First-principles data

PbGeSeTe (space group P4/mmm) | PET-OMat-S (machine-learned potential) | atomic volume 29.7 Å3/atom
LuAgSb4O12 (space group #2) | PET-MAD-S 1.6 (machine-learned potential) | wavenumber of the lowest-lying optical phonon at the Brillouin zone centre (negative if imaginary) 52.85 1/cm
barium monoferrite (BaFe2S4) (space group I4/m), +0.8% biaxial strain in the (001) plane | r2SCAN+rVV10 | net spin moment 0.00 μB/atom
SnSi3C4 (space group #38), -0.8% [100] uniaxial strain | GFN1-xTB (tight binding) | atomic volume 11.6 Å3/atom
RbCuAlN2 (space group #115), (001) in-plane biaxial strain of +0.5% | DFT-LDA | computed band-gap energy 0.00 eV
W6ZnSiSe6 (space group #174), +0.75% [0001] uniaxial strain | GGA-PBE | density of electronic states g(E) within roughly 0.4 eV on either side of the Fermi level 0.319 states/eV per atom | total energy per atom referenced to zero strain 0.815 meV atom⁻¹ | uniaxial stress (tension positive) 1.932 GPa
InGa5P3As3 (space group Pm), -4.5% uniaxial strain along [100] | GGA-PBEsol | lattice parameter a 6.575 Å | unit-cell parameter b 4.041 Å | unit cell dimension c 9.806 Å | crystallographic density Dx 4.980 g/cm³ | average nearest-neighbour interatomic distance 2.369 Å | shortest Ga–neighbor distance in the first coordination shell 2.302 Å
InBN2 (space group P-4m2) | GGA-PBEsol | electron effective mass 0.16 m_0
Zr2AlN (space group #194) | PBEsol+SOC | DOS at EF 0.388 states/eV per atom
Ga2NAs (space group P-4m2) | r²SCAN | formation energy per atom -0.22 eV atom⁻¹
Ba2CaWO6 (space group #87), (110) in-plane biaxial strain of -4.5%, no out-of-plane cell relaxation | r²SCAN | average nearest-neighbour interatomic distance 2.087 Å | shortest Ca–neighbor distance in the first coordination shell 2.155 Å | distance from Ca to its farthest first-shell neighbor 2.288 Å
Ti2MnRu (space group #123) | r²SCAN | computed band-gap energy 0.00 eV